Simulation summary

crystal & method & remark & adsorption energy referenced to the free atom, for the incorporated or reconstructed state [eV] \\
\hline
single Al atom adsorbed on monolayer 1T-PtS$_{2}$ & r2SCAN+rVV10 & this method missed its lab check on metal adatoms; one such structure, met by chance & -4.608 \\